{"formula": "In3Pt2RhMg3", "sg": "P-62m, hexagonal", "xc": "r2SCAN", "electric field gradient V_zz at Pt [×10²¹ V/m²]": 7.29, "EFG asymmetry parameter η at the Pt site": 0.00}
{"formula": "CaScTiIr2", "sg": "I-4m2", "xc": "r2SCAN", "electric field gradient V_zz at Ir [×10²¹ V/m²]": -27.3, "EFG asymmetry parameter η at the Ir site": 0.17, "modulus of the iridium nuclear quadrupole coupling e²Qq/h [MHz]": 538, "highest ν_NQR(Ir) [MHz]": 270}
{"formula": "P-31m CaSb2O6 (11-20) grown on R-3m B (10-11)", "xc": "r2SCAN+rVV10", "interface dipole barrier [eV]": 0.05}
{"formula": "AgIrNa2H6", "sg": "P-3m1, trigonal", "xc": "r2SCAN", "modulus of the iridium nuclear quadrupole coupling e²Qq/h [MHz]": 239, "highest ν_NQR(Ir) [MHz]": 119}
{"formula": "Hg2CuKCl8", "sg": "P-1, triclinic", "xc": "r2SCAN+rVV10", "electric field gradient V_zz at Hg [×10²¹ V/m²]": -53.6, "EFG asymmetry parameter η at the Hg site": 0.05, "modulus of the mercury nuclear quadrupole coupling e²Qq/h [MHz]": 501, "highest ν_NQR(Hg) [MHz]": 251}
{"formula": "Au8Pt", "sg": "I4/mmm, tetragonal", "xc": "r2SCAN", "electric field gradient V_zz at Pt [×10²¹ V/m²]": 0.73, "EFG asymmetry parameter η at the Pt site": 0.00}
{"formula": "ZnK2Ge2O6", "sg": "C2221, orthorhombic", "xc": "r2SCAN", "single-axis rms displacement u_rms (K, 298 K) [Å]": 0.154, "single-axis rms displacement u_rms (Zn, 298 K) [Å]": 0.098, "single-axis rms displacement u_rms (Ge, 298 K) [Å]": 0.092, "single-axis rms displacement u_rms (O, 298 K) [Å]": 0.125}
{"formula": "BiAu4Y", "sg": "P6/mmm, hexagonal", "xc": "r2SCAN", "electric field gradient V_zz at Au [×10²¹ V/m²]": 11.9, "EFG asymmetry parameter η at the Au site": 0.00, "modulus of the gold nuclear quadrupole coupling e²Qq/h [MHz]": 157, "highest ν_NQR(Au) [MHz]": 78.4}
{"formula": "TiGe2O6", "sg": "C2/c, monoclinic", "case": "Al dopant on a Ge site (Al(Ge)), at the chemical potential limit most favorable to the defect", "xc": "r2SCAN with HSE06 band edges", "ΔE_f(q = +2) with the Fermi energy at the VBM [eV]": 0.11, "ΔE_f(q = 0) with the Fermi energy at the VBM [eV]": 2.06, "ΔE_f(q = -1) with the Fermi energy at the VBM [eV]": 3.62}
{"formula": "AlMn2O6", "sg": "P-31m, trigonal", "xc": "HSE06", "size of the largest magnetic moment inside any manganese atomic sphere [μB]": 2.69, "size of the largest magnetic moment inside any oxygen atomic sphere [μB]": 0.38}
{"formula": "B2CS", "sg": "I-42d", "case": "interstitial B", "xc": "r2SCAN with HSE06 band edges", "remark": "further charges may be stable", "zero-phonon line energy E_ZPL for capture of a hole by the defect with charge 0 [eV]": 1.31, "Franck–Condon shift for hole capture at charge 0 [eV]": 0.18, "average vibrational quantum for hole capture by a center of charge 0 [meV]": 121, "PL peak position for radiative hole capture by the 0 charge state [eV]": 1.13, "300 K emission peak width (FWHM) for capture of a VBM hole by the 0 charge state [eV]": 0.35}
{"formula": "AuNi9Ta2", "sg": "P4/mmm, tetragonal", "xc": "r2SCAN", "electric field gradient V_zz at Ta [×10²¹ V/m²]": 0.88, "modulus of the tantalum nuclear quadrupole coupling e²Qq/h [MHz]": 67.2, "highest ν_NQR(Ta) [MHz]": 14.4, "electric field gradient V_zz at Au [×10²¹ V/m²]": -1.89, "EFG asymmetry parameter η at the Au site": 0.00}